Computed values

InSeS in P21/c | DD-RSH-CAM with spin-orbit coupling | calculated band gap 1.64 eV
Ho2Ge2O7 in P41212 | r2SCAN | bulk modulus 154 GPa